Calculated properties

At the rev-vdW-DF2//r2SCAN+rVV10 level, the reaction HBr(g) → Br(surface) + 1/2 H2(g) on Br adsorbed on clean Nb(110), coverage 9.8 nm⁻² (cell area 0.92 nm²) (remark: r2SCAN+rVV10 missed its lab check) shows a mean energy change of the reaction on going from zero to this coverage of -2.10 eV.
At the ωB97X-D3(BJ) level, the gas-phase oxidative addition IrCl(CO)3 + CH3OH → IrH(CH3O)Cl(CO)3 shows an entropy change from separated reactants to the transition state on the singlet potential energy surface at 298 K and 1 bar of -153.9 J/(mol K) and a ΔZPE‡ (singlet, relative to separated reactants) of -8.9 kJ mol⁻¹.
According to r2SCAN, an O atom (neighbours Zn at 1.83 Å (which has 3 O), In at 2.19 Å (6 O), In at 2.25 Å (5 O); 2.84 Å from the defect) at an O vacancy (charge +1; the missing O was bonded to 2 In, 1 Ga and 1 Zn; nearest metals Zn at 1.9 Å, Ga at 2.0 Å, In at 2.5 Å, In at 2.7 Å and Ga at 3.2 Å) in amorphous indium gallium zinc oxide with an atomic ratio of In:Ga:Zn = 4:1:1 (remark: a learned potential made the glass; the structure isn't a minimum in HSE06; this form is never the stable one in HSE06) has a s-orbital spin population in the atom's PAW sphere of 0.003 electrons and a l = 1 projected spin population in the atom's PAW augmentation sphere of 0.061 electrons.
At the r2SCAN+rVV10 level, the reaction Si-N + HCl → Si-Cl + H-N of one molecule with one Si-N bond in non-crystalline SiCN hydrogenated to 21 at.% H (cell formula Si₄₆N₃₂C₂₆H₂₈) (at a representative 1.73 Å Si–N bond, attacked Si coordinated by 1 H, 2 N and 1 C, leaving N by 3 Si at 123° and 126° to the bond) (remark: this method missed its lab check on reaction energies; the glass is a bond-switching model; other bonds change too; this glass's gap and easiest reactions may be those of defects; the molecule splits at another bond first; the attacked bond doesn't fully break) shows an overall reaction energy from the free gas molecule and guest-free glass to the product (negative if downhill) of 2.29 eV.
At the r2SCAN level, a Zr atom occupying an Al lattice site complexed with a Zn atom occupying an Al lattice site (Zr_Al–Zn_Al) in alpha-aluminum oxide (ground-state structure at each charge state q) (remark: not checked against measurements) shows a defect relaxation volume in charge state -1 at EF = E_VBM of 17.9 Å^3 and a V_rel (q = -1, EF = CBM) of 10.0 Å^3.
At the r2SCAN+rVV10 level, polar orthorhombic ZrO₂ (space group Pca2_1) with 6.25% of the cations replaced by Mg and 12.5% by Nb (fully relaxed, one Zr₂₆Nb₄Mg₂O₆₄ SQS, lowest unconstrained polarization switching pathway found for 32 f.u.) shows a volume per cation at the transition state of 33.43 Å^3 and a calculated bandgap energy (at the transition state) of 3.53 eV.
At the PBEsol at r2SCAN's lattice level, a vanadium atom occupying a Si lattice site complexed with a C antisite on the Si site in 4H-silicon carbide (P6₃mc) (polytype 4H, defect charge -1, local symmetry C1) (remark: the defect has a further local mode, which wasn't calculated) shows an average distance between the defect C atom and 2 neighboring C atoms (96-site supercell, single k-point) of 1.625 Å.
At the r2SCAN+rVV10 on rev-vdW-DF2 geometries level, an ordered monolayer of the phosphonic acid C6H2F5O3P (R-PO(OH)2 → RPO3H* + ½ H2, R = pentafluorophenyl) on bare Ru(0001) (3.97 molecules per nm², 2 per cell) (remark: this kind of calculation missed its lab check; such changes were mostly too negative) shows a work function change upon coating of -0.77 eV.
According to RPBE, a single Pt atom adsorbed at the B step edge (triangular microfacet) of Os(0001) (remark: the same calculation in r2SCAN+rVV10 missed its lab check on metal adatoms) has an energy change on adsorbing a free atom at the step's foot (negative if bound) of -5.359 eV.
At the B3LYP-D4/C-PCM with no outer waters level, the aqueous [Ba(H₃SiO₄)(H₂O)₈]⁺ ion (capped square antiprismatic, singlet, ligand bound by 1 OH, protonated at O ×2 and coordinated O; ligand, in any protonation state: silicate) shows a bond length from Ba to the ligand's OH of 2.940 Å, a shortest bond distance between barium and an aqua ligand of 2.804 Å and a Ba–H2O bond length (max) of 2.981 Å.
At the r2SCAN with semicore states level, an In atom (bonded to 5 O at 2.08 to 2.20 Å) in amorphous In-Zn-O with In:Zn = 5:1 (melt-quench model no. 6, without defects) (remark: such values missed their lab check, which had only other elements; a learned potential made the glass) shows a quadrupole coupling constant C_Q of ¹¹⁵In of 245 MHz.
At the PBEsol on HSE06 geometries level, a Ti atom occupying a Zr lattice site complexed with a La atom occupying a Zr lattice site (Ti_Zr–La_Zr) in monoclinic zirconium dioxide (P2₁/c) (charge -2, spin 1/2, about C1 symmetry, nucleus: Zr with 7 O at 2.05 to 2.32 Å, 3.55 Å from the atom with the most spin) (remark: hardly checked against measurements for such a metal; the isotropic part lacks core polarization) shows a ⁹¹Zr anisotropic hyperfine coupling constant b (A∥ = a + 2b) of -0.44 MHz.
According to r2SCAN, c-BN:Si (F-43m) with Si_N on 3.12% of N sites, 2.7×10²¹ cm⁻³ (periodic doping, neutral charge state, lattice vectors held at pristine r2SCAN values, 3m symmetry at the dopant, SOC off) (remark: not checked against measurements; another form is close in energy, and other methods may prefer it) has a valence-band shift ΔEv relative to the undoped crystal, aligned at the host cores of -0.414 eV, an unfolded spectral weight of the valence band maximum of 69 %, a Si-projected weight of the valence-band edge of 2.8 %, a VBM exchange splitting ΔEex (minority − majority) of 0.065 eV, a ΔE_CBM (doped minus undoped, host cores aligned) of 0.000 eV and an unfolded spectral weight of the conduction band minimum of 96 %.
According to PBEsol on HSE06 geometries, a Ta atom occupying a Hf lattice site complexed with a Ga atom occupying a Hf lattice site (Ta_Hf–Ga_Hf) in ordered Hf₀.₅Zr₀.₅O₂ (Pc) (polar orthorhombic phase, Hf and Zr in alternate (001) planes, charge -1, spin 1/2, about C1 symmetry, nucleus: Hf with 7 O at 2.04 to 2.26 Å, 3.77 Å from the atom with the most spin) has a ∫(ρ↑ − ρ↓) dV over the atom's Voronoi cell of 0.007 electrons.
At the binary-encounter-Bethe (BEB) theory on G0W0 levels//ωB97X-D3(BJ) level, gaseous InF2(NH2) (name: amidodifluoroindium) (remark: not checked against measurements) shows an electron-impact ionisation rate coefficient for Maxwellian electrons at kT = 2 eV of 9e-17 m³/s, an electron-impact ionisation rate coefficient for Maxwellian electrons at kT = 3 eV of 9.5e-16 m³/s, an electron-impact ionisation rate coefficient for Maxwellian electrons at kT = 5 eV of 7.6e-15 m³/s and an electron-impact ionisation rate coefficient for Maxwellian electrons at kT = 10 eV of 4.7e-14 m³/s.
At the harmonic transition-state theory on RPBE//rev-vdW-DF2 level, the reaction CH3CH(CH3)OH* → CH3CH(CH2)OH* + H* on Mo(110) precovered with 5.3 I per nm² (1.12 nm² cell) (remark: the barrier may be too high, as the path starts above the reactants' lowest state; may be too fast, as any rise to the separated fragments isn't counted) shows a log10 γ (reaction probability per gas-phase collision with the surface, no blocking by the layer, 300 °C) of -21.0.
According to r2SCAN ΔSCF on r2SCAN+rVV10 geometries, a surface Pt atom (bonded to 9 Pt, and to F of the adsorbate; 0.1 Å above the adsorbate-free surface's top heavy atom; one of 2 alike) beside reacted F2 (split into 2 × F (on Pt)) on adsorbate-free Pt(111) (surface coverage 0.94 nm⁻²) (remark: its lab check passed, but had no case like this; other products may be lower) has a Pt 4f7/2 binding energy (referenced to the Fermi level, calibrated to one measured line) of 71.53 eV, a Pt 4f7/2 core-level shift with respect to the substrate line of 0.47 eV, an initial-state Pt 4f7/2 chemical shift referenced to the substrate signal of 0.36 eV and a core-hole screening contribution to the Pt 4f7/2 BE shift relative to the substrate signal of 0.11 eV.
At the r2SCAN level, an O atom (bonded to 3 In and 1 Ga; 2.83 Å from the defect) at an O vacancy (charge +2; the missing O was bonded to 2 In, 1 Ga and 1 Zn; nearest metals Ga at 1.6 Å, Zn at 2.1 Å, In at 2.6 Å, In at 2.8 Å and Zn at 3.4 Å) in amorphous indium gallium zinc oxide with an atomic ratio of In:Ga:Zn = 2:1:2 (remark: such values missed their lab check; a learned potential made the glass) shows a ¹⁷O NMR quadrupolar coupling parameter C_Q of -0.94 MHz and an asymmetry parameter η of the electric field gradient tensor of 0.70.
At the r2SCAN+rVV10//rev-vdW-DF2 level, the reaction Ti(CH3)(NH2)Cp2* + H* → Ti(NH2)Cp2* + CH4* on N/Ti-terminated TiN(100) (remark: the same calculation in rev-vdW-DF2 missed its lab check) shows a ΔE‡ from the separately adsorbed reactants of 0.89 eV.
According to TASK, O-site N with added H close to the a-Al₂O₃/a-InGaZn₄O₇ interface (d_int = 2.2 Å (in a-InGaZn₄O₇, from interface #1)) (remark: one site in one model; the glass itself may hold the carrier; the passivant doesn't stay bonded at the defect; includes a wider rearrangement of the stack; an unsure charge correction; its depth differs with its charge; the same calculation in HSE06 missed its lab check) has an Et − Ev (+6/+5), a-InGaZn₄O₇ of 0.29 eV.
At the r2SCAN level, near-interface trivalent germanium (two Ge back bonds, one O back bond), HfO₂ on Ge(001) (0.4 Å into the Ge from interface 2, the lower (001) face of Ge against HfO2, total charge 0, reaction: Ge• + H2O → Ge-OH + H) (remark: one path at one site in one model; the start was held apart, and is no minimum; the released atom ends up bonded, not free; may include a change elsewhere in the stack; the path dips below its start; not checked against measurements) shows a ΔEIS vs. DB⁰ + H₂O(g) of -0.06 eV.
According to r2SCAN ΔSCF on HSE06 geometries, a Si atom (bonded to 3 O at 1.63 to 1.67 Å and 1 Si at 2.48 Å; 1.3 Å from the defect's centre; 5.3 Å into the amorphous SiO2 from the other interface) at an O vacancy (charge 0; 5.1 Å into the amorphous SiO2 from the interface) in a stack of SiO₂/Si₃N₄ (remark: atoms' shifts narrowly missed their lab check; one small model of the interface; the frozen core made Si's shifts 12% too large in test molecules; includes this model's interface dipole) has a Si 2p CLS vs. mean BE inside defect-free a-Si₃N₄ of 1.09 eV.
According to r2SCAN, a Zn atom (neighbours O at 1.93, 2.06, 2.09 and 2.14 Å; nearest metal Zn at 2.76 Å; 2.09 Å from the defect) at an O vacancy holding one H (charge 0; as H on metal; the missing O was bonded to 2 Ga and 1 Zn; nearest metals Ga at 1.7 Å, Ga at 2.0 Å, Zn at 2.1 Å, Zn at 2.5 Å and Zn at 3.4 Å) in amorphous Ga-Zn oxide (Ga:Zn = 1:2) (remark: a learned potential made the glass; this form is never the stable one in HSE06) has a s-orbital spin population in the atom's PAW sphere of 0.023 electrons, a l = 1 projected spin population in the atom's PAW augmentation sphere of 0.030 electrons and a d contribution to the atomic spin moment inside the PAW sphere of 0.017 electrons.
At the r2SCAN+rVV10 on rescaled r2SCAN geometries level, an O interstitial (Oᵢ) in vanadium aluminum carbide (V₂AlC) (P6₃/mmc) (ground-state configuration, O adjacent to 3 Al and 2 V, for H₂O reacting to give dissolved O and free H₂) (remark: not checked against measurements) shows an energy of solution ΔE_sol (ZPE not included) of -0.96 eV and a zero-point-corrected dissolution energy (zero-point term from r²SCAN) of -1.17 eV.
According to RPBE, Mn diffusion along the Rh(111)/β-Si₃N₄(0001) coincidence interface (25:3 coincidence cell, rotation angle 30°, Si₃N₄ strained by 2% and 2%) (remark: the same calculation in r2SCAN missed its lab check; an idealized interface) has a migration energy of the Mn–vacancy pair on Rh sites along [1̄01] of 1.89 eV, a migration energy of the Mn–vacancy pair on Rh sites along [12̄1] of 1.89 eV, an activation energy for migration of the Mn interstitial or interstitialcy along [1̄01] of 2.01 eV and an activation energy for migration of the Mn interstitial or interstitialcy along [12̄1] of 2.01 eV.
According to ωB97M-V//r2SCAN+rVV10, the reaction Cu* + I* + 2 pyridine(g) → Cu vacancy + CuI(py)2(g) (py = pyridine) at a top Cu atom (originally bonded to 3 I) on CuI(110) (1.52 nm² cell) (remark: not checked against measurements; includes a rearrangement of the surface; the vacancy's form may be peculiar to r2SCAN+rVV10) has an overall energy of reaction per atom etched of 1.73 eV.
According to binary-encounter-Bethe (BEB) theory on G0W0 levels//ωB97X-D3(BJ), gaseous Fe(iPr-amd)2 (name: bis(N,N'-diisopropylacetamidinato)iron) (remark: not checked against measurements) has a peak electron-impact total ionization cross section (TICS) of 60.0 Å² and an electron energy at the peak of the ionisation cross section of 76 eV.
At the r2SCAN+rVV10 level, a surface Si atom (bonded to 4 Ni and Si, and to C of the adsorbate; 0.1 Å above the adsorbate-free surface's top heavy atom) beside intact adsorbed Cr(CO)6 on clean (010)-oriented NiSi surface (Pnma convention, b shorter than a and c) (surface coverage 0.89 nm⁻²) (remark: the thin slab distorts; the surface is metastable, as it has a lower form; at best metastable, as a reacted form is lower) shows a shortest Si–Ni bond length of 2.27 Å, a longest Si–Ni bond length of 2.51 Å, a Si-Si bond distance of 2.56 Å and a silicon–carbon bond distance to the adsorbate of 1.88 Å.
At the rev-vdW-DF2 level, an ordered monolayer of the thiol C12H26S (R-SH → RS* + ½ H2, R = dodecyl) on bare Cu(110) substrate (packing density 4.46 molecules/nm², 2 per supercell) (remark: not checked against measurements; without the metal adatoms that real thiolates bind; a thicker slab binds a little more weakly) shows a monolayer formation energy per molecule from the uncoated substrate and the vapor (negative values favorable) of -2.40 eV and a ΔE_rxn per unit area (vs uncoated surface + gas, negative if exothermic) of -10.7 eV/nm².
At the r2SCAN+rVV10 level, the removal of one surface atom as GeO(g) on Ge(100)-(2×1), with one Cl on each dimer atom, after adsorbing 6.3 O per nm² (1.28 nm² cell) (remark: not checked against measurements; a rebuilt layer, which a real surface needn't reach; an upper bound) shows an energy cost of removal at the easiest site found, with any ligands abstracted from the surface of 2.39 eV.
At the PBE0-D3(BJ)/SMD//B3LYP-D4 level, the Zr-O hydrolysis step in acidic wet etching of ZrO₂ (modeled by the Zr(OH)₃-OZr(OH)₃ cluster) with aqueous H₃O⁺ (with 2 extra water molecules treated explicitly, 1 mol L⁻¹ etchant, via hydrolysis) (remark: this method missed its lab check; the metal has fewer neighbors than in many solids, so may react far more easily than its film; the metal may hold too few waters; ωB97M-V's barriers on metals are below measured ones; forms with a further bridge, which can be much lower, were left out) shows a Gibbs free energy of activation ΔG‡ at 25 °C for the greatest climb from the reactants or any previously reached minimum of 39.4 kJ mol⁻¹ and a base-10 logarithm of the per-bond Eyring rate in s⁻¹ at 25 °C and an etchant concentration of 1 mol L⁻¹ of 5.9.
According to r2SCAN ΔSCF on r2SCAN+rVV10 geometries, a C atom (bonded to 2 F and C, and to Al of the surface; one of 2 alike) of intact adsorbed hexafluorobutadiene on adsorbate-free Al(111) (surface coverage 0.91 nm⁻²) (remark: its lab check passed, but had no case like this; at best metastable, as a reacted form is lower) has a C 1s binding energy (referenced to the Fermi level, calibrated to one measured line) of 287.70 eV.